Computed values

With r2SCAN meta-GGA, we obtain for NaNiF3 (Pm-3m) (remark: doubtful) a hole mass (harmonic mean over directions) of 8.753 m_e. With WC, we obtain for SrCa2PbTe4 (P2/m) a formation energy of -1.41 eV/atom. With DFT (PBEsol), we obtain for ScPbIO6 (P312) (remark: doubtful: two programs disagree under PBEsol) a median energy of the optical transitions of 6.454 eV. With evGW@r2SCAN, we obtain for CrAgLiO4 (No. 82) (ε_[001] = +1.2%, uniaxial) an onset of strong absorption (10 per μm) of 5.657 eV, a reflectance at 589 nm of 9.553 %, a refractive index at 589 nm of 1.895, an extinction coefficient at 589 nm of 0.000, a refractive index at 193 nm of 1.838 and an extinction coefficient at 193 nm of 1.404.